Calculated properties

* wurtzite AlP (11-20) surface in P63mc, 11.6 Å slab: DFT-PBEsol E_vac − E_VBM 5.78 eV
* MgZrSb2 (11-20) surface in R-3m, 4.0 Å slab: DFT-PBE E_vac − E_VBM 4.94 eV